1. SnNiSc in P$\bar{6}$2m, no. 189, (10$\bar{1}$0)-oriented surface, film thickness 6.2 Å: MACE-MPA-0 (machine-learned potential) surface energy 1.36 J/m^2
2. WMoS2Te2 in P21/m, P substituting for S (next to 3 W), 1 in 8: rVV10 substitutional energy 1.45 eV
3. Sc$_6$P$_2$S$_3$O in P$\bar{1}$, no. 2, Sb replacing P (Sb$_{\mathrm{P}}$), 1 of 6 replaced: DFT-r2SCAN (remark: doubtful: the average over energy may be far from the value at the Fermi level itself, and can even change the other way) mean density of states in a window of roughly ±0.4 eV centred on E$_F$ 0.397 states/eV per atom
4. ordered InP$_{0.375}$As$_{0.625}$ in R3m, no. 160, neutral missing P atom (v$_{\mathrm{P}}$) (site 1 of 3), 48-atom supercell: r²SCAN+D4 (remark: doubtful) total magnetic moment per cell 0.346 μB, maximum site-projected spin moment 0.036 μB
5. SnHgCu$_2$S$_2$Te$_2$ in C2, no. 5: DFT-PBEsol (remark: doubtful: the average over energy may be far from the value at the Fermi level itself, and can even change the other way) mean density of states in a window of roughly ±0.4 eV centred on E$_F$ 0.142 states/eV per atom
6. Nb$_3$TaAsP$_3$ in Cm, no. 8, neutral As-on-P antisite defect (As$_{\mathrm{P}}$) (site 6 of 6), 32-atom supercell: DFT-HSE06 mean density of states in a window of roughly ±0.4 eV centred on E$_F$ 0.144 states/eV per atom
7. AgPdCa$_4$ in P4/mcc, no. 124, (101)-oriented surface, film thickness 9.5 Å: DFT-HSE06 workfunction 2.87 eV
8. vanadium phosphide in I4$_1$md, no. 109, (100)-oriented surface, film thickness 14.1 Å: DFT-r2SCAN surface energy 2.92 J/m^2
9. NiRu$_6$Ta$_5$ in Immm, no. 71, (001)-oriented surface, film thickness 6.4 Å: DFT-r2SCAN workfunction 4.84 eV
10. Hf$_2$FeLiO$_6$ in R3, no. 146: DFT-PBEsol elastic tensor component C$_{44}$ 48.07 GPa, Γ-point frequency of the computational cell's topmost phonon branch 691.1 cm⁻¹, maximum site-projected spin moment 3.893 μB, VRH Poisson's ratio 0.311, longitudinal acoustic velocity (polycrystalline average) 5.361 km s⁻¹, transverse elastic wave velocity in the polycrystal 2.807 km s⁻¹
11. Ni$_4$MgCa$_2$Sb$_3$ in P$\bar{4}$m2, no. 115: DFT-r2SCAN unit cell dimension a 4.313 Å, lattice constant c 10.27 Å
12. RuRhAl2 in Fm-3m, neutral Ru vacancy, 32-atom cell, from the pure elements: DFT-HSE06 (remark: doubtful: it includes the strain energy of another functional's geometry) defect formation enthalpy ΔH$_f$ 2.05 eV
13. TlK$_2$Br$_3$ in Immm, no. 71, (010)-oriented surface, film thickness 16.3 Å: SCAN ionization potential (IP) 5.88 eV
14. H$_4$MnSOCl$_2$ in C2, no. 5: SCAN maximum site-projected spin moment 4.531 μB
15. Ni$_3$Ag$_3$TeO$_8$ in C2/m, no. 12, neutral Ni-on-Ag antisite defect (Ni$_{\mathrm{Ag}}$) (site 1 of 2), 30-atom supercell, referenced to the pure elements: DFT-PBEsol (remark: doubtful) defect formation enthalpy ΔH$_f$ 0.30 eV
16. KNa2CrO4 in I-42m, (100) surface, 8.6 Å film: DFT-PBEsol surface energy 0.50 J/m^2
17. strontium hydride iodide, S replacing I (S$_{\mathrm{I}}$) in a sheet, 1 of 8 replaced: DFT-PBEsol substitutional energy 1.94 eV
18. InTlTe in Cmc2$_1$, no. 36: MS1 mean density of states in a window of roughly ±0.4 eV centred on E$_F$ 0.251 states/eV per atom
19. AlCu$_2$Ni in I$\bar{4}$m2, no. 119, neutral Al-on-Ni antisite defect (Al$_{\mathrm{Ni}}$), 32-atom supercell, referenced to the pure elements: DFT-PBEsol defect formation enthalpy ΔH$_f$ 0.47 eV
20. Y4ZnGa3 in Imm2, (100) surface, 9.9 Å film: DFT-PBEsol workfunction 3.24 eV
21. RuMoGe$_4$ in P2$_1$/m, no. 11, (010)-oriented surface, film thickness 5.2 Å: DFT-r2SCAN surface energy 1.38 J/m^2
22. Ag3AuS2 in Ibam, (010) surface, 19.0 Å film: DFT-r2SCAN ionization potential (IP) 4.96 eV
23. Sc3In3TiSe8 in R-3m, P substituting for Se (next to 2 Sc and 1 Ti), 3.12% P: AM05 calculated HOMO-LUMO gap 0.000 eV
24. NaBeAs in P63/mmc, neutral As vacancy, 54-atom cell: vdW-DF2 total magnetic moment per cell 0.975 μB, maximum site-projected spin moment 0.038 μB
25. GaAgAuSc, (110)-cut slab, film thickness ~9 Å: DFT-PBEsol mean density of states in a window of roughly ±0.2 eV centred on E$_F$ 0.532 states/eV per atom
26. AlRbS$_2$ in C2, no. 5, neutral missing S atom (v$_{\mathrm{S}}$) (4-fold site), 32-atom supercell: DFT-PBEsol average nearest-neighbor outward relaxation at the defect site -0.164 Å, largest displacement magnitude among host-lattice atoms 0.438 Å
27. La$_3$NOS$_2$ in C2/m, no. 12, (100)-oriented surface, film thickness 7.8 Å: DFT-HSE06 ionization potential (IP) 4.38 eV
28. SbP$_5$ in Cm, no. 8, As replacing P (As$_{\mathrm{P}}$) (site 2 of 5), 1 of 30 replaced: DFT (LDA) (remark: doubtful: it includes the strain energy of another functional's geometry) substitutional energy 0.11 eV
29. GaMg$_2$Ca$_3$ in C2/m, no. 12, Cd replacing Ga (Cd$_{\mathrm{Ga}}$), 1 of 6 replaced: PET-OMAD-S (machine-learned potential) substitutional energy 0.18 eV
30. ZnBeTe$_2$ in Cm, no. 8, (010)-oriented surface, film thickness 10.3 Å: WC (remark: doubtful: it includes the strain energy of another functional's geometry) surface energy 0.39 J/m^2
31. CrFCl$_2$ in Immm, no. 71: r²SCAN+rVV10 maximum site-projected spin moment 2.520 μB
32. PtRb$_4$As$_2$ in R$\bar{3}$m, no. 166, (11$\bar{2}$0)-oriented surface, film thickness 8.7 Å: DFT-r2SCAN calculated bandgap energy 0.00 eV